{"formula": "amorphous In-Ga-O with In:Ga = 1:2", "case": "O atom (bonded to 1 In and 2 Ga; 3.48 Å from the defect) (the lower in coupling of 2 such) at an O vacancy (charge 0; the missing O was bonded to 3 Ga; nearest metals Ga at 1.6 Å, Ga at 2.0 Å, Ga at 2.1 Å, In at 3.3 Å and Ga at 3.4 Å)", "xc": "r²SCAN", "remark": "such values missed their lab check; a learned potential made the glass; includes a lasting rearrangement of the glass; the sign means little, as η is near 1", "¹⁷O quadrupolar coupling constant C_Q [MHz]": -4.51, "electric field gradient asymmetry parameter": 0.99}
{"formula": "hydroxyl-covered hexagonal La₂O₃(0001) bearing 10.0 OH groups per square nanometer", "case": "Cl atom (in Cl4Ta; bonded to Ta; one of 4 alike) of the adsorbed product of the step O-H* + TaCl5 → O-TaCl4* + HCl, coverage 0.83 × 10¹⁴ cm⁻²", "xc": "PBEsol ΔSCF on r²SCAN+rVV10 geometries", "remark": "not checked against measurements; one of several forms of this termination; the surface is metastable, as it has a lower form; the product may have lower forms; a little less sure, as it converged slowly", "Cl 2p3/2 chemical shift referenced to gas-phase TaCl₅, mean of 5 Cl bonded to Ta [eV]": -2.29}
{"formula": "bare C54-TiSi2(001)", "case": "C atom (bonded to 3 H and C, and to Ti of the surface) of intact adsorbed Ta(NtBu)(NEt2)3, coverage 0.64 per nm²", "xc": "RPBE ΔSCF on r²SCAN+rVV10 geometries", "remark": "not checked against measurements; the thin slab distorts; the surface is metastable, as it has a lower form; partly dissociated, with a bond stretched by over 18%; at best metastable, as a reacted form is lower; a bond of the surface opens", "core-level C 1s binding-energy shift (relative to C bonded to 3 H and C in gaseous Ta(NtBu)(NEt2)3, 1.53 Å from its heavy neighbour, after adding the adsorbate-free surface's work function) [eV]": -0.93}
{"formula": "H₂ adsorbed on the Mo(110) surface with 2.3 preadsorbed acetylacetonate ligands per nm²", "case": "1.75 nm² cell, acac: acetylacetonate", "xc": "rev-vdW-DF2", "remark": "the layer has a lower arrangement that the search missed", "Bader charge on the adsorbate (net) [e]": -0.21, "work function change upon adsorption, ΔΦ [eV]": -0.07, "highest harmonic wavenumber of the adsorbate [1/cm]": 2247}
{"formula": "bare monoclinic HfO₂(1̄11)", "case": "reaction TiCl4 → TiCl3* + Cl* (dissociative adsorption), 1.31 nm² supercell", "xc": "r²SCAN+rVV10", "remark": "charges from the smooth valence density", "summed Bader charge of the atoms from the gas phase at the TS [e]": -0.28, "combined Bader charge of the gas-phase-derived atoms in the adsorbed product state [e]": -0.30}
{"formula": "the reaction AlH3Cl* → AlH2Cl* + H* on Al-terminated NiAl(100)", "xc": "harmonic transition-state theory on rev-vdW-DF2", "remark": "this method missed its lab check on barriers", "log10 k_fwd (s⁻¹) at 200 °C": 9.9, "log10 k_fwd (s⁻¹) at 300 °C": 10.5, "log10 k_fwd (s⁻¹) at 400 °C": 10.8, "lg(k_rev/s⁻¹) at 300 °C, site-normalised, unit coverages": 9.8}
{"formula": "Pt(MeCp)Me3 adsorbed on fluorinated bixbyite Y2O3(111), with 3.1 bridging F per nm²", "case": "0.52 intact molecules per nm²", "xc": "r²SCAN+rVV10", "shortest bond length between an C atom of the adsorbate and an Y atom of the surface [angstrom]": 3.10, "largest change in Pt–C bond distance upon adsorption [angstrom]": 0.058, "maximum change in C–C bond length upon adsorption [angstrom]": 0.010}
{"formula": "bare (0001)-oriented cobalt surface", "case": "C atom (in CH3; bonded to 3 H, and to 3 Co of the surface) of the adsorbed product of the step AlMe3 → AlMe2* + Me*, coverage 1.19 × 10¹⁴ cm⁻²", "xc": "RPBE ΔSCF on r²SCAN+rVV10 geometries", "remark": "not checked against measurements; the product may have lower forms", "vacuum-referenced C 1s BE shift (adsorbate-free substrate's work function added) from the vapor-phase AlMe3 value for C with bonds to 3 H and Al [eV]": -0.80}
{"formula": "reaction ZrCl4* + Al* → ZrCl3* + AlCl* on Al-terminated D023-ZrAl3(110)", "xc": "harmonic transition-state theory on RPBE//rev-vdW-DF2", "remark": "the saddle is only one stage's, and another may be higher; the barrier may be too low, as DFT didn't follow the whole path; DFT didn't follow the whole path", "log10 of the forward reaction rate per site in s⁻¹ at unit coverages and 200 °C": 2.1, "log10 of the forward reaction rate per site in s⁻¹ at unit coverages and 300 °C": 3.9, "log10 of the forward reaction rate per site in s⁻¹ at unit coverages and 400 °C": 5.2, "lg(k_rev/s⁻¹) at 300 °C, site-normalised, unit coverages": 8.0}
{"formula": "beta-Si₃N₄", "case": "defect pair of a germanium dopant on a silicon site and a magnesium dopant on a silicon site (Ge_Si–Mg_Si), charge -1, spin 1/2, about Cs symmetry, nucleus: Si with 4 N at 1.65 to 1.77 Å, 3.48 Å from the atom with the most spin, mean of 2 alike", "xc": "HSE", "remark": "the isotropic part lacks core polarization", "isotropic ²⁹Si hyperfine parameter A_iso [MHz]": 3.24, "b(²⁹Si) (A∥ = a + 2b) [MHz]": -0.44}
{"formula": "tetragonal (P42/nmc) Hf₀.₅Zr₀.₅O₂ co-doped with 6.25 at.% Mg and 6.25 at.% W (cation basis)", "case": "zero pressure, one Hf₁₄Zr₁₄Mg₂W₂O₆₄ SQS", "xc": "r²SCAN+rVV10", "remark": "this method missed its lab check; the tetragonal cell is distorted, and is tetragonal only on average", "ε_r^S (static, mean)": 42.3, "smallest principal component of the clamped static dielectric tensor": 19.1, "middle principal static relative permittivity at fixed strain": 47.1, "highest principal static relative permittivity at constant strain": 60.7}
{"formula": "pristine anatase TiO₂(101)", "case": "Cl atom (bonded to Si, and to Ti of the surface; one of 2 alike) of intact adsorbed SiHCl3, coverage 0.86 × 10¹⁴ cm⁻²", "xc": "PBEsol ΔSCF on r²SCAN+rVV10 geometries", "remark": "its lab check passed, but had no case like this; at best metastable, as a reacted form is lower", "BE(Cl 2p3/2) relative to E_vac of the surface prior to adsorption (single-line experimental calibration) [eV]": 205.90}
{"formula": "alpha-GeSe", "case": "silver dopant on a germanium site (Ag_Ge)", "xc": "HSE", "remark": "may be too deep; less sure for a partly filled d or f shell", "(0/−) CTL above the VBM [eV]": 0.13, "(0/−) CTL below the CBM [eV]": 1.24}
{"formula": "H₃O⁺-assisted HF cleavage of the P–O bond in PO(OH)₂–OPO(OH)₂ (PSG cluster model) in aqueous solution", "case": "1 M pre-complexed etchant, +3 explicit H2O, associative route", "xc": "ωB97M-V/SMD//B3LYP-D4", "remark": "this method missed its lab check", "ΔG(INT1, adduct) at 25 °C relative to separated reactants [kJ/mol]": 32.4}
{"formula": "amorphous In-Ga oxide (In:Ga = 2:1)", "case": "O atom (bonded to 3 In and 1 Ga; 2.61 Å from the defect) at interstitial H (charge +1; as a hydroxyl; nearest metals In at 2.5 Å, In at 2.6 Å, In at 2.7 Å, In at 2.7 Å and Ga at 3.2 Å)", "xc": "LAK on r²SCAN geometries", "remark": "such values missed their lab check; a learned potential made the glass; the sign means little, as η is near 1", "¹⁷O quadrupolar coupling constant C_Q [MHz]": -1.58}
{"formula": "wurtzite AlN", "case": "defect pair of an oxygen dopant on a nitrogen site and a zirconium dopant on an aluminum site (O_N–Zr_Al), most favourable atomic arrangement for each defect charge", "xc": "DD-r²SCAN", "remark": "the spin is unsure; not checked against measurements", "(0/−) CTL above the VBM [eV]": 5.38, "pressure dependence of the (0/-1) level above E_V, d(E_T − E_V)/dP [meV/GPa]": 28, "pressure coefficient of the (0/-1) transition level relative to the conduction band, as depth below the CBM [meV/GPa]": 16}